crystal	space group	case	functional	remark	hole mass (harmonic mean over directions) [m_e]
ordered W0.75Mo0.25O3	No. 107	uniaxial [001] strain of +0.8%	DFT-r2SCAN	doubtful	1.603